Calculated properties

[HSE06] MgO (magnesia), scandium-gallium pair (Sc_Mg–Ga_Mg), charge +1, spin 1/2, about C2v symmetry, nucleus: O with 4 Mg at 2.02 to 2.14 Å and 1 Sc at 2.10 Å, 2.36 Å from the atom with the most spin, mean of 2 alike (remark: this charge is never the stable one): N_p↑ − N_p↓ in the atom's PAW sphere = 0.063 electrons
[HSE06] AlN (aluminum nitride), hydrogen-lithium pair (H_i–Li_Al), charge 0, spin 1/2, about Cs symmetry, nucleus: N with 4 Al at 1.88 to 1.90 Å, 2.9 Å from the atom with the most spin, mean of 2 alike: N_p↑ − N_p↓ in the atom's PAW sphere = 0.033 electrons